Computed values

r²SCAN+rVV10 gives Ni7Al (I4/mmm) a magnetic moment per atom of 0.5 Bohr magnetons per atom.
DFT (PBEsol) gives the (100) surface of Fe7Co (I4/mmm) (5.9 Å film) a magnetic moment per atom of 2.5 Bohr magnetons per atom.
DFT-LDA predicts that trigonal Cr2YO6 (#162) has a magnetic moment per atom of 0.3 Bohr magnetons per atom.
DFT-LDA gives a (001) slab of cubic AmP (#225) (film 8.4 angstroms in thickness) a magnetic moment per atom of 3.0 Bohr magnetons per atom.